{"compound": "initially bare bixbyite Y₂O₃(111) after replacing 4.6 O per nm² with S", "system": "reaction O(surface) + H2S(g) → S(surface) + H2O(g), 1.94 nm² cell", "method": "r²SCAN+rVV10", "remark": "not checked against measurements; a rebuilt layer, which a real surface needn't reach", "average ΔE of reaction over the coverage range from zero to the present coverage [eV]": 0.03, "interval-averaged reaction energy (coverage from 3.1/nm² to the current coverage) [eV]": 0.25}
{"compound": "GaN(101̄0) (one OH per top Ga, one H per top N) after HCl adsorption of 2.0 nm⁻²", "system": "reaction HCl(g) → HCl(surface, split or whole), 0.99 nm² cell", "method": "rev-vdW-DF2//r²SCAN+rVV10", "remark": "not checked against measurements", "average ΔE of reaction over the coverage range from zero to the present coverage [eV]": -1.10, "interval-averaged reaction energy (coverage from 1.0/nm² to the current coverage) [eV]": -0.76}